Calculated properties

interstitial O atom in the vicinity of the a-HfO₂/a-In₂O₃ interface, 0.3 Å into the amorphous HfO2 from interface 2, bonded to 1 Hf + 2 O at charge +2, bonded to 3 Hf at charge -2
functional: DFT-HSE06
remark: one site in one model; the glass itself may hold the carrier; this method missed its lab check
transition level above valence band of amorphous In2O3 (+2/0): 0.68 eV
transition level below conduction band of amorphous In2O3 (+2/0): 1.36 eV
transition level above valence band of amorphous HfO2 (+2/0): 0.68 eV
transition level below conduction band of amorphous HfO2 (+2/0): 4.87 eV